the aqueous cleavage of the Ge-O bond of Ge(GeH3)3-OH (a cluster model of germanium) by H3PO4, 3 further explicit waters, etchant at 1 mol/L, associative path by ωB97M-V/SMD//B3LYP-D4 (remark: this method missed its lab check; rough, as its top isn't a saddle) -> zero-point part of the Gibbs energy barrier at 25 °C 5.9 kJ/mol, thermal enthalpy part of the Gibbs energy barrier at 25 °C 1.5 kJ/mol